Calculated properties

Compound	System	Theory	Remark	Harmonic wavenumber of the band's lowest mode [cm-1]	Harmonic wavenumber of the band's highest mode [cm-1]
(101) surface of α-cristobalite SiO₂ with 4.9 Q³ silanols/nm²	band of the wag of CH2 bonded to C and O (mixed with the umbrella of CH3 bonded to C; 3 modes per cell) at the reacting site after the step O-H* + Hf(OEt)4 → O-Hf(OEt)3* + EtOH, 1.6 nm² cell	r²SCAN+rVV10	such values missed their lab check in r2SCAN+rVV10; the product may have lower forms	1391	1398
bare Ir(111)	band of the rock of CH2 bonded to C and Ir (mixed with the rock of CH3 bonded to C; 2 modes per cell) at the reacting site after the step ZnEt* → Zn* + Et* (earlier: ZnEt2 dissociates at its bond to Et), 1.0 nm² cell	r²SCAN+rVV10	such values missed their lab check in r2SCAN+rVV10; noisy force constants; the product may have lower forms	654	664